Calculated properties

## GaAl4PAs4 [R3m]
DFT-r2SCAN results
formation energy: -0.6 eV/atom

## LuInV2O8 [I-4]
DFT-PBEsol results
volume: 11 Å³/atom

## WPbCa2O6 [C2/m]
DFT-HSE06 results
remark: doubtful: the cell and its end members may not have kept one structure
energy of mixing from Ca3WO6 and Pb3WO6 in the C2/m structure: 58.99 meV/atom

## PdHf2Si2 [Immm], under 1.5 GPa pressure
DFT-r2SCAN results
remark: without LO-TO splitting
highest zone-center phonon frequency: 468 cm-1